First-principles data

ordered Rb0.5K0.5Cl2 (space group #2) by evGW0@r2SCAN -> computed VBM–CBM gap 5.78 eV
rubidium gold oxide Rb5Au3O2 (space group #55) by r2SCAN -> computed VBM–CBM gap 1.11 eV
intermetallic Ba3Al4(100) slab (space group #71), thickness t = 11.4 Å by HISS -> computed VBM–CBM gap 0.00 eV
intermetallic BaSr2Zn(110) slab (space group #99), thickness t = 11.4 Å by vdW-DF-cx -> computed VBM–CBM gap 0.00 eV